Computed values

Within DFT (PBEsol), Au<sub>3</sub>Li<sub>3</sub>HF<sub>5</sub> in Cm, monoclinic is found to have a Hill shear modulus of 20.02 GPa, a Young's modulus (Voigt–Reuss–Hill average) of 54.70 GPa, an ω<sub>max</sub>(Γ) of the simulation cell of 2230 cm⁻¹, a Poisson's ratio from the Hill-averaged bulk and shear moduli of 0.366, a polycrystalline longitudinal sound velocity of 3.375 km/s and a polycrystalline transverse sound velocity of 1.551 km/s.